First-principles data

| Compound | Space group | Theory | Cell volume per atom [Å³/atom] |
|---|---|---|---|
| Cd$_{3}$ZnO$_{4}$ | R$\bar{3}$m | r2SCAN | 12.2 |